First-principles data

crystal	case	functional	remark	result
dissociation of an isolated GeH₃(CF₃) molecule into GeH₂(CF₃) and H⁻ upon capture of a free electron	-	ωB97M-V//ωB97X-D3(BJ)	not checked against measurements	thermochemical threshold energy at 0 K 2.83 eV
gas-phase reaction Ge(nBu)Cl3 → GeHCl3 + C4H8	C4H8: 1-butene	PBE0-D3(BJ)	not checked against measurements	activation enthalpy at 298 K (one step) 314.8 kJ/mol; activation entropy at 298 K and 1 bar (one step) -10 J/(mol K)